Computed values

NbVW2 (No. 65) by r2SCAN+rVV10 -> cell volume per atom 15.6 Å³/atom